Q: What does DFT (PBE) give for a (1 1 0)-oriented surface of vacancy-ordered double perovskite cesium hexachloroplumbate(IV) (7.6 Å thick layer)?
A: The surface energy γ is 0.07 J/m2.

Q: What does DFT-LDA give for a (1 1 0)-oriented surface of LaSO (Cmce) (10.9 Å thick layer)?
A: The surface energy γ is 1.20 J/m2.

Q: What does DFT (PBE) give for a (11-20)-oriented surface of WAlN2 (P3m1) (7.5 Å thick layer)?
A: The surface energy γ is 1.26 J/m2.

Q: What does PET-MAD-S 1.6 (machine-learned potential) give for a (11-20)-oriented surface of Li2Mg4CoAu (R-3m) (11.3 Å thick layer)?
A: The surface energy γ is 1.01 J/m2.

Q: What does SevenNet-0 (machine-learned potential) give for a (1 1 0)-oriented surface of W (tungsten) (20.1 Å thick layer)?
A: The surface energy γ is 3.34 J/m2.
In the lab, W (bcc, Im-3m) shows a mean surface energy of 2.8 J/m².

Task: estimate the SevenNet-0+D3(BJ) (machine-learned potential) result for the (10-10) surface of wurtzite AlN (P63mc) (13.5 Å film).
Answer: surface energy γ 2.56 J/m2

Task: estimate the DFT (PBEsol) result for a (1 0 0)-oriented surface of PtPdSi (I-4m2) (10.1 Å thick layer) (remark: doubtful).
Answer: surface energy γ 1.48 J/m2

Task: estimate the PBEsol+D3(BJ) result for a (11-20)-oriented surface of Zn2STe (P3m1) (4.0 Å thick layer) (remark: doubtful: it includes the strain energy of another functional's geometry).
Answer: surface energy γ 0.46 J/m2